{"compound": "an O vacancy with added H and F near the interface of monoclinic HfO2(001) on amorphous SiO2", "system": "0.7 Å into the monoclinic HfO2 from interface 1", "method": "r2SCAN", "remark": "one site in one model; not checked against measurements", "passivation reaction energy (negative if exothermic) exchanging atoms with H2 molecules and F2 molecules (Fermi level at mid-gap of monoclinic HfO2) [eV]": -5.21, "passivation reaction energy (negative if exothermic) from HF (Fermi level at mid-gap of monoclinic HfO2) [eV]": -2.39}
{"compound": "N vacancy with added H and F near the interface of Si3N4 on the polar faces of GaN", "system": "1.4 Å deep in GaN, interface 1, Ga-face (0001) GaN/Si3N4", "method": "HSE06", "remark": "one site in one model; not checked against measurements", "ΔE_pass vs. H2 and F2 molecules, Fermi level at the GaN midgap (exothermic < 0) [eV]": -4.16, "passivation reaction energy (negative if exothermic) from HF (Fermi level at mid-gap of GaN) [eV]": -1.25}
{"compound": "regular Ge-Ge bond with added H and F near the interface of GeO2 on Ge(001)", "system": "z = 1.1 Å into Ge, with z = 0 at interface 1", "method": "r2SCAN", "remark": "one site in one model; not checked against measurements", "passivation reaction energy (negative if exothermic) exchanging atoms with H2 molecules and F2 molecules at a Fermi level at mid-gap of Ge [eV]": -2.97, "passivation reaction energy (negative if exothermic) from HF (Fermi level at mid-gap of Ge) [eV]": -0.15}